First-principles data

In6 Pd4 Sr1 [I-42m], Zn(Pd) defect, on 1 of 12 sublattice sites
functional: r2SCAN
DOS near E_F (about ±0.4 eV): 0.382 states/eV per atom

Au7 Ge2 In1 [I4/mmm]
functional: PBEsol
DOS near E_F (about ±0.4 eV): 0.358 states/eV per atom

Ga3 Y4 Zn1 [Pmm2], Vac(Ga) (q = 0) defect (site 1 of 3), supercell of 32 atoms
functional: r2SCAN
DOS near E_F (about ±0.4 eV): 0.874 states/eV per atom

ordered HfS0.75Se0.75Te0.5 [P1], Te(Se) (q = 0) defect (site 2 of 3), supercell of 24 atoms
functional: r2SCAN
DOS near E_F (about ±0.4 eV): 0.174 states/eV per atom

Cr1 Mg2 Mn3 S8 [R-3m]
functional: r²SCAN-L
DOS near E_F (about ±0.4 eV): 0.374 states/eV per atom
spin polarization P close to the Fermi level: 97.23 %
largest local spin magnetic moment μ_spin: 3.851 μB

Al1 Hf3 N2 [P6_3/mmc], Al(Hf) (q = 0) defect (6-fold site), supercell of 48 atoms
functional: r2SCAN
DOS near E_F (about ±0.4 eV): 0.348 states/eV per atom

Pt5 Rh1 V2 [Pbam]
functional: r2SCAN
remark: doubtful
DOS near E_F (about ±0.4 eV): 0.918 states/eV per atom
spin polarization P close to the Fermi level: 55.45 %
largest local spin magnetic moment μ_spin: 1.637 μB

D022 NbPd3 [I4/mmm], Y substituting for Nb, 1 in 9
functional: BEEF-vdW
DOS near E_F (about ±0.4 eV): 0.499 states/eV per atom

Al6 Ge4 Pt1 Y2 [R-3m], Si(Ge) defect (7-fold site), on 1 of 16 sublattice sites
functional: PBEsol
DOS near E_F (about ±0.4 eV): 0.242 states/eV per atom

RhPtPd6 [P4/mmm]
functional: BEEF-vdW
DOS near E_F (about ±0.4 eV): 1.650 states/eV per atom

Al2 Rh1 W1 [Cmmm]
functional: PBEsol
DOS near E_F (about ±0.4 eV): 0.525 states/eV per atom
polycrystalline shear modulus in the Voigt-Reuss-Hill approximation: 77.97 GPa
VRH Young's modulus: 207.6 GPa
ν_VRH: 0.331
longitudinal wave speed c_L in a polycrystal: 5.566 km s⁻¹
polycrystalline shear wave velocity: 2.798 km s⁻¹

Ge1 Nb1 Si3 W1 [P4mm], Si(Nb) (q = 0) defect, supercell of 24 atoms
functional: r2SCAN
DOS near E_F (about ±0.4 eV): 0.291 states/eV per atom

Ir2 Ta1 Ti1 [P4/mmm], Nb(Ta) defect, on 1 of 8 sublattice sites
functional: rMS-RPBEl
DOS near E_F (about ±0.4 eV): 0.517 states/eV per atom

inverse Heusler Fe2CoGe
functional: PBEsol
remark: doubtful: the average over energy may be far from the value at the Fermi level itself, and can even change the other way
DOS near E_F (about ±0.4 eV): 0.631 states/eV per atom
spin polarization P close to the Fermi level: -4.09 %

Mg5 Pt1 Rh4 [P4/mmm], Pd(Pt) defect, on 1 of 4 sublattice sites
functional: r2SCAN
DOS near E_F (about ±0.4 eV): 0.497 states/eV per atom

Hf6ZrN7 [C2/m], S substituting for N (site 3 of 4), 1 in 21
functional: PBEsol
DOS near E_F (about ±0.4 eV): 0.313 states/eV per atom